{"compound": "orthorhombic AgVO3·H2O", "space_group": "Pnma", "system": "N incorporated on the O sublattice, 4c position, (x, y, z) = (0.12, 0.25, 0.95)", "method": "r2SCAN+rVV10 with HSE06 band edges", "transition level above valence band (0/-1) [eV]": 1.47, "transition level below conduction band (0/-1) [eV]": 1.87}
{"compound": "triclinic Zr3La4O12", "space_group": "P1", "system": "Nb incorporated on the Zr sublattice, at (0.72, 0.41, 0.88), Wyckoff 1a", "method": "HSE06 hybrid DFT", "transition level above valence band (+1/0) [eV]": 3.90, "transition level below conduction band (+1/0) [eV]": 1.58, "transition level above valence band (0/-1) [eV]": 4.59, "transition level below conduction band (0/-1) [eV]": 0.88, "transition level above valence band (-1/-2) [eV]": 4.91, "transition level below conduction band (-1/-2) [eV]": 0.57}
{"compound": "alpha-alumina", "space_group": "R-3c", "system": "Ca–vacancy complex (Ca_{Al}–V_{Al})", "method": "HSE06 hybrid DFT", "remark": "Ca_Al–v_Al can rearrange into a lower defect", "transition level above valence band (-2/-3) [eV]": 2.43, "transition level below conduction band (-2/-3) [eV]": 5.67}
{"compound": "orthorhombic ZnCdO2", "space_group": "Pna21", "system": "Pr incorporated on the Cd sublattice", "method": "HSE06 hybrid DFT", "remark": "4f levels left out", "transition level above valence band (+1/0) [eV]": 1.58, "transition level below conduction band (+1/0) [eV]": 0.02}
{"compound": "hexagonal Zr2N2Se", "space_group": "P63/mmc", "system": "N-on-Se antisite defect", "method": "DD-RSH-CAM", "transition level above valence band (0/-1) [eV]": 0.01, "transition level below conduction band (0/-1) [eV]": 1.19}
{"compound": "triclinic CsCa(N3)3·H2O", "space_group": "P-1", "system": "F incorporated on the O sublattice", "method": "HSE06 hybrid DFT", "transition level above valence band (+1/-1) [eV]": 2.49, "transition level below conduction band (+1/-1) [eV]": 2.92}
{"compound": "zinc-blende ZnSe", "space_group": "F-43m", "system": "N on Se's site next to a vacancy of Zn", "method": "r2SCAN meta-GGA", "remark": "the host may rearrange around N_Se–v_Zn(+1); N_Se–v_Zn can rearrange into a lower defect", "transition level above valence band (+1/-2) [eV]": 0.30}
{"compound": "cubic indium phosphide", "space_group": "F-43m", "system": "Be incorporated on the In sublattice", "method": "r2SCAN+rVV10 with HSE06 band edges", "transition level above valence band (0/-1) [eV]": 0.04, "transition level below conduction band (0/-1) [eV]": 1.37, "lab value": "InP (F-43m): defect level above the valence band = 41 meV, or 0.041 eV (for Be, acceptor, cation site, photoluminescence)"}
{"compound": "silicon-I", "system": "In–C complex (In_{Si}–C_{i})", "method": "HSE06 hybrid DFT", "transition level above valence band (0/-1) [eV]": 0.66, "transition level below conduction band (0/-1) [eV]": 0.48}
{"compound": "α-calcium fluoride", "system": "F vacancy", "method": "PBE0", "transition level above valence band (+1/0) [eV]": 8.06, "transition level above valence band (0/-1) [eV]": 8.96}
{"compound": "Zn2TeS", "space_group": "Cm", "system": "Te vacancy, site 2a at 0.43 0 0.79", "method": "r2SCAN with HSE06 band edges", "remark": "further charges may be stable", "transition level above valence band (+2/0) [eV]": 0.89, "transition level below conduction band (+2/0) [eV]": 1.21}
{"compound": "CuAl3P2Se2", "space_group": "P-4m2", "system": "Se on P's site", "method": "HSE06 hybrid DFT", "transition level above valence band (+1/0) [eV]": 1.83, "transition level below conduction band (+1/0) [eV]": 0.08}